| compound | case | theory | remark | result |
|---|---|---|---|---|
| bilayer In2S3 in the α-In2Se3 structure, fourfold sides pointing away from the interface, on the sliding path from AbBcA BaCcB to AbBcA CbAaC stacking | at 2 GPa vertical pressure, sites listed from the bottom up, capitals for anions | r2SCAN+rVV10 | not checked against measurements; a layer's own planes slip at some shifts, so it may keep its form only by symmetry | in-plane lattice parameter a constrained to the monolayer value 3.868 Å; change in the vacuum-to-vacuum electric potential difference, top minus bottom -4.1 mV; switchable vertical polarization in 2D (half the absolute difference in areal dipole density between the two states) 0.018 pC/m |
| a bilayer of α-In2Se3-type Al2Se3 (fourfold side up) on α-In2Se3-type Al2Se3 (fourfold side down) sliding from AbBcA BcAaB to AbBcA CaBbC stacking | sites lettered from the bottom, anions in capitals | r2SCAN+rVV10 | not checked against measurements | in-plane lattice parameter a constrained to the monolayer value 3.748 Å; magnitude of the electrostatic potential difference between the vacua on either side of a lone α-In2Se3-type Al2Se3 layer on this lattice 1.949 V; interlayer binding energy (in AbBcA BcAaB stacking) 15.81 meV/Å²; peak interlayer shear stress (out of AbBcA BcAaB stacking) 306 MPa |
| a bilayer of PtSSe (S-Pt-Se from the bottom) on ZrS2 sliding from AbC AcB to AbC BaC stacking | sites lettered from the bottom, anions in capitals, strained to a common lattice | r2SCAN+rVV10 | not checked against measurements | unit cell length a 3.640 Å; equibiaxial strain in the ZrS2 layer -1.01 %; ε_biax of the PtSSe (S-Pt-Se from the bottom) layer 0.92 %; lone-PtSSe-layer potential step magnitude on this lattice 0.736 V; change in the vacuum-to-vacuum electric potential difference, top minus bottom -116.6 mV; switchable vertical polarization in 2D (half the absolute difference in areal dipole density between the two states) 0.516 pC/m |
| monolayer MgCl2 on monolayer PtS2 (parallel, AbC AbC → AbC BcA sliding) | site letters run upward, cations lowercase and anions uppercase, layers constrained to equal in-plane lattice constants | r2SCAN+rVV10 | not checked against measurements | unit cell length a 3.554 Å; equibiaxial strain in the PtS2 layer 0.75 %; equibiaxial strain in the MgCl2 layer -1.63 %; change in the vacuum-to-vacuum electric potential difference, top minus bottom -66.6 mV; switchable vertical polarization in 2D (half the absolute difference in areal dipole density between the two states) 0.295 pC/m; interlayer binding energy (in AbC BcA stacking) 13.75 meV/Å² |
| a bilayer of WSiGeN4 (N-Ge-N-W-N-Si-N from the bottom) on WSi2N4 sliding from AbBcBbA BaAcAaB to AbBcBbA CbBaBbC stacking | sites lettered from the bottom, anions in capitals, strained to a common lattice | LDA | not checked against measurements | unit cell length a 2.908 Å; change in the vacuum-to-vacuum electric potential difference, top minus bottom -101.4 mV; switchable vertical polarization in 2D (half the absolute difference in areal dipole density between the two states) 0.449 pC/m; sliding barrier (out of AbBcBbA BaAcAaB stacking) 40.03 meV per unit cell; sliding barrier per area (out of AbBcBbA BaAcAaB stacking) 5.467 meV/Å²; sliding barrier (out of AbBcBbA CbBaBbC stacking) 0.34 meV per unit cell |
| bilayer of GaSe-type Ga2SSe (S-Ga-Ga-Se from the bottom) sliding from AbbA BaaB to AbbA CbbC stacking | stacking notation starts at the bottom, capitals mark anions | r2SCAN+rVV10 | - | in-plane lattice parameter a constrained to the monolayer value 3.664 Å |
| antiparallel bilayer of WGe2N4 sliding from AbBcBbA BaAcAaB to AbBcBbA CbBaBbC stacking | stacking notation starts at the bottom, capitals mark anions | LDA | not checked against measurements | in-plane lattice parameter a constrained to the monolayer value 2.982 Å; sliding barrier (out of AbBcBbA BaAcAaB stacking) 48.61 meV per unit cell; sliding barrier per area (out of AbBcBbA BaAcAaB stacking) 6.310 meV/Å²; sliding barrier (out of AbBcBbA CbBaBbC stacking) 0.60 meV per unit cell; peak interlayer shear stress (out of AbBcBbA BaAcAaB stacking) 1304 MPa |